First-principles data

Crystal & Space group & Case & Method & Remark & Result \\
\hline
Cu & - & (001) film, approx. thickness 7 Å, Co instead of the outermost Cu & PBEsol & - & density of states within about 0.2 eV of the Fermi level 1.214 states/eV per atom; spin polarisation near the Fermi level -74.13 %; largest spin moment on one atom 1.853 μB \\
LaFe2Si2 & I4/mmm & (100) surface, 4.1 Å film & LDA & doubtful & density of states within about 0.2 eV of the Fermi level 1.376 states/eV per atom \\